Simulation summary

Within r2SCAN+U+rVV10, tetragonal silver manganese chloride Ag2MnCl4 [I-42m] is found to have a nearest neighbours (Mn–Cl) of 2.38 Å and a nearest neighbours (Ag–Cl) of 2.57 Å.
trigonal barium calcium antimonide BaCa2Sb2 [P-3m1] was studied in r2SCAN+rVV10, where its nearest neighbours (Ca–Sb) equals 3.13 Å and its nearest neighbours (Ba–Sb) equals 3.64 Å.
orthorhombic RuIr2Sn7 intermetallic [Fmm2] was studied in r2SCAN, where its nearest neighbours (Ir–Sn) equals 2.74 Å and its nearest neighbours (Ru–Sn) equals 2.74 Å.
Within r2SCAN, V4SiC2P [P-6m2] is found to have a nearest neighbours (V–C) of 2.04 Å, a nearest neighbours (V–P) of 2.40 Å and a nearest neighbours (V–Si) of 2.53 Å.
Within r2SCAN, cubic HfFe4Ga intermetallic [F-43m] is found to have a nearest neighbours (Fe–Fe) of 2.42 Å, a nearest neighbours (Fe–Ga) of 2.85 Å and a nearest neighbours (Hf–Fe) of 2.85 Å.
Within r2SCAN+rVV10, rhombohedral francium rubidium europium chloride Fr2RbEuCl6 [R-3m] is found to have a nearest neighbours (Eu–Cl) of 2.67 Å, a nearest neighbours (Rb–Cl) of 3.10 Å and a nearest neighbours (Fr–Cl) of 3.70 Å.
Within r2SCAN, MgAg2Ga3 [Pmc21] is found to have a nearest neighbours (Ag–Ga) of 2.70 Å and a nearest neighbours (Mg–Ag) of 2.84 Å.
tetragonal Er2Mg3Ru intermetallic [P4/mmm] was studied in r2SCAN, where its nearest neighbours (Er–Ru) equals 2.88 Å and its nearest neighbours (Mg–Mg) equals 3.10 Å.
triclinic lithium actinium titanium oxide LiAc4Ti3O12 [P-1] was studied in r2SCAN+U, where its nearest neighbours (Ti–O) equals 1.92 Å, its nearest neighbours (Li–O) equals 2.09 Å and its nearest neighbours (Ac–O) equals 2.52 Å.
orthorhombic La3Ga2Al9 intermetallic [Immm] was studied in r2SCAN, where its nearest neighbours (Ga–Al) equals 2.62 Å, its nearest neighbours (Al–Al) equals 2.67 Å, its nearest neighbours (La–Ga) equals 3.22 Å and its nearest neighbours (La–Al) equals 3.26 Å.
tetragonal LiWPt6 intermetallic [P4/mmm] was studied in r2SCAN, where its nearest neighbours (Pt–Pt) equals 2.73 Å, its nearest neighbours (W–Pt) equals 2.73 Å and its nearest neighbours (Li–Pt) equals 2.76 Å.
orthorhombic lanthanum iron antimonide LaFeSb2 [Pmma] was studied in r2SCAN, where its nearest neighbours (Fe–Fe) equals 2.59 Å, its nearest neighbours (Fe–Sb) equals 2.68 Å, its nearest neighbours (Sb–Sb) equals 3.04 Å and its nearest neighbours (La–Sb) equals 3.25 Å.
triclinic scandium thiophosphate [P-1] was studied in r2SCAN+rVV10, where its nearest neighbours (P–S) equals 2.01 Å and its nearest neighbours (Sc–S) equals 2.55 Å.
Within r2SCAN, Ta2RuPd6 [C2/m] is found to have a nearest neighbours (Ta–Ru) of 2.65 Å, a nearest neighbours (Ta–Pd) of 2.66 Å and a nearest neighbours (Pd–Pd) of 2.69 Å.
Within r2SCAN, tetragonal lithium copper oxide Li6CuO4 [P42/nmc] is found to have a nearest neighbours (Li–O) of 1.87 Å and a nearest neighbours (Cu–O) of 1.96 Å.
rhombohedral Sc2ZrFe9 intermetallic [R-3m] was studied in r2SCAN, where its nearest neighbours (Fe–Fe) equals 2.44 Å, its nearest neighbours (Zr–Fe) equals 2.86 Å and its nearest neighbours (Sc–Fe) equals 2.87 Å.